compound  symmetry  system  method  result  experiment
Sc3Co2Pd  P4/mmm  point defect Co_Pd×, periodic cell with 24 atoms  r2SCAN+rVV10  electronic density of states near the Fermi level (within about 0.4 eV) 0.392 states/eV per atom; spin polarization ratio near the Fermi energy 31.41 %; total magnetization of the cell 3.488 Bohr magnetons; largest on-site spin moment 1.320 Bohr magnetons  -
B2 VRu  Pm-3m  (110) surface, 16.8 Å film  hybrid DFT (HSE06)  computed E_gap 0.0 eV  bulk VRu (CsCl type, Pm-3m): band gap 0 eV (a metal, no gap)